Computed values

- CaCuPt2O6 (Cmmm), start: r²SCAN+U: spin-polarised G₀W₀@r²SCAN+U r²SCAN+U-based G₀W₀ offset of the lowest unoccupied d level above the conduction band edge 0.00 eV